r²SCAN+U predicts that NiCrO3 [P-1] has an elastic stiffness C45 of 2.5 GPa, an elastic stiffness C46 of -6.5 GPa and an elastic stiffness C56 of 2.6 GPa.
r²SCAN+rVV10 gives CsScP2Se2S5 [C2] a mh* (⊥ bc plane) of 1.4 m₀, a hole mass along the b-axis of 1.7 m₀ and a mh* along c of 2.5 m₀.